Simulation summary

We ran r2SCAN on tetragonal ZnPt₂Ti (space group P4/mmm, No. 123) and found that its maximum on-site magnetic moment is 0.71 μ_B, its saturation magnetization is 0.00 T, its magnitude of the spin polarisation of the Fermi-level density of states is 0.00 % and its energy of the lowest non-ferromagnetic order relative to the ferromagnetic state is -27 meV per magnetic atom.